Computed values

orthorhombic LiBiCuSbS4 (No. 31) was studied in r2SCAN+D4, where its shear modulus equals 23 GPa and its Young's modulus equals 59 GPa.
Rb2MgSiTe2Se2 (Fmm2) was studied in r2SCAN+rVV10, where its shear modulus equals 13 GPa and its Young's modulus equals 33 GPa.
orthorhombic Sr5Ge2Po2 (No. 64) was studied in DFT-r2SCAN, where its shear modulus equals 23 GPa and its Young's modulus equals 57 GPa.
Cu3Pt3Ru4Ir2O24 (Immm) was studied in DFT-r2SCAN, where its shear modulus equals 89 GPa and its Young's modulus equals 238 GPa.
Within r2SCAN+rVV10, tetragonal ordered TaGa2.5Al0.5 (No. 115) is found to have a shear modulus of 103 GPa and a Young's modulus of 251 GPa.
Within DFT-r2SCAN, tetragonal CsLaRu4As4 (No. 99) is found to have a shear modulus of 19 GPa and a Young's modulus of 51 GPa.
cubic Mg5Pd4Sb4 (No. 215) was studied in DFT-r2SCAN, where its shear modulus equals 33 GPa and its Young's modulus equals 89 GPa.
rhombohedral HfTa2Nb2W12Os2 (No. 166) was studied in DFT-r2SCAN, where its shear modulus equals 141 GPa and its Young's modulus equals 364 GPa.
Within DFT-r2SCAN, KCu3Zr2O6 (C2/m) is found to have a shear modulus of 37 GPa and a Young's modulus of 102 GPa.
monoclinic Tl5Cu4Sc10S20 (No. 10) was studied in r2SCAN+rVV10, where its shear modulus equals 31 GPa and its Young's modulus equals 78 GPa.
rhombohedral YInSe2 (No. 166) was studied in r2SCAN+rVV10, where its shear modulus equals 25 GPa and its Young's modulus equals 63 GPa.
monoclinic CeZr6Sn16TcO48 (No. 12) was studied in DFT-r2SCAN, where its shear modulus equals 96 GPa and its Young's modulus equals 249 GPa.
SrCaTeSe (P63mc) was studied in r2SCAN+rVV10, where its shear modulus equals 28 GPa and its Young's modulus equals 70 GPa.
Within DFT-r2SCAN, orthorhombic SrLaN3 (No. 63) is found to have a shear modulus of 42 GPa and a Young's modulus of 106 GPa.
orthorhombic CsBaSr2Ge4 (No. 59) was studied in DFT-r2SCAN, where its shear modulus equals 17 GPa and its Young's modulus equals 43 GPa.
rhombohedral HfTiRu4Ge2 (No. 166) was studied in DFT-r2SCAN, where its shear modulus equals 121 GPa and its Young's modulus equals 312 GPa.
Within DFT-r2SCAN, tetragonal Rh2HfSn (No. 139) is found to have a shear modulus of 73 GPa and a Young's modulus of 195 GPa.
Within DFT-r2SCAN, hexagonal FeW7Se16 (No. 187) is found to have a shear modulus of 23 GPa and a Young's modulus of 56 GPa.
cubic Zr3AlC (No. 221) was studied in DFT-r2SCAN, where its shear modulus equals 85 GPa and its Young's modulus equals 213 GPa.
monoclinic Fe3Ga4 (No. 12) was studied in DFT-r2SCAN, where its shear modulus equals 66 GPa and its Young's modulus equals 169 GPa.
monoclinic Mg24Zn4CrV3O32 (No. 12) was studied in r2SCAN+U, where its shear modulus equals 111 GPa and its Young's modulus equals 274 GPa.
Measurements on Mo3Si (Pm-3n) find a Young's modulus of 295 GPa (A15). Within DFT-r2SCAN, A15 Mo3Si is found to have a shear modulus of 141 GPa and a Young's modulus of 360 GPa.
Within DFT-r2SCAN, Ti4W8Au3 (I4mm) is found to have a shear modulus of 101 GPa and a Young's modulus of 263 GPa.
orthorhombic InGa2AlO6 (No. 33) was studied in r2SCAN+rVV10, where its shear modulus equals 75 GPa and its Young's modulus equals 198 GPa.
Within DFT-r2SCAN, hexagonal ordered HfSb0.5As0.5 (No. 187) is found to have a shear modulus of 58 GPa and a Young's modulus of 149 GPa.
trigonal LiSb4Te4 (No. 164) was studied in r2SCAN+D4, where its shear modulus equals 16 GPa and its Young's modulus equals 41 GPa.
Within DFT-r2SCAN, hexagonal Hf6TiN8 (No. 186) is found to have a shear modulus of 148 GPa and a Young's modulus of 371 GPa.
orthorhombic Mn5CoN2 (No. 65) was studied in DFT-r2SCAN, where its shear modulus equals 93 GPa and its Young's modulus equals 223 GPa.
Within DFT-r2SCAN, cubic PtGeSb (No. 198) is found to have a shear modulus of 10 GPa and a Young's modulus of 29 GPa.
trigonal InSi18As6 (No. 162) was studied in DFT-r2SCAN, where its shear modulus equals 23 GPa and its Young's modulus equals 56 GPa.
Within DFT-r2SCAN, rhombohedral Na2SrGeSb2(PO4)6 (No. 146) is found to have a shear modulus of 39 GPa and a Young's modulus of 101 GPa.
SrGa4O7 (P63/m) was studied in DFT-r2SCAN, where its shear modulus equals 68 GPa and its Young's modulus equals 177 GPa.